The reaction In-O-H* + InMe3 → In-O-InMe2* + CH4 (next cycle's ligand exchange; following O-H* + InMe3 → O-InMe2* + CH4 and then O-InMe2* + H2O → O-InMe(OH)* + CH4 and then O-InMe(OH)* + H2O → O-In(OH)2* + CH4; the grafted In is bonded to one O and one OH of the surface) on OH-terminated α-cristobalite SiO2(101) with 4.9 OH nm⁻² as single silanols (1.63 nm² cell) was studied in r2SCAN+rVV10 (remark: the reference surface relaxed to a lower form; the starting fragment isn't quite the equation's), where its ZPE(TS) − ZPE(adsorbed reactants) equals -0.09 eV, its zero-point correction to ETS − E(separated reactants) equals -0.04 eV and its ΔE_ZPE for reactant adsorption before reaction equals 0.05 eV.

The etch step (*Ge)2GeF2 + Cl2(g) → (*Ge)GeClF2 + *GeCl (Cl2 breaking the Ge-Ge back bond; once the site has reacted with 1 F2) on Ge(111) with one F bonded to every outermost Ge atom (1.25 nm² cell) was studied in r2SCAN+rVV10 (remark: an adsorbed atom starts beneath the surface), where its ZPVE correction to the activation barrier from the adsorbed state equals -0.01 eV, its zero-point contribution to the energy of the transition state above the separated reactants equals 0.01 eV and its zero-point vibrational energy correction to the adsorption energy before reaction equals 0.02 eV.

The reaction O-H* + WCl5 → O-WCl4* + HCl (first ligand exchange) on hydroxylated (-111) surface of monoclinic HfO2, bearing 2.3 terminal and 2.3 bridging OH groups per square nanometre (1.31 nm² cell) was studied in r2SCAN+rVV10 (remark: other bonds change too), where its difference in zero-point energy between the transition state and the adsorbed state equals -0.20 eV and its ΔE_ZPE of adsorption, prior to reaction equals 0.09 eV.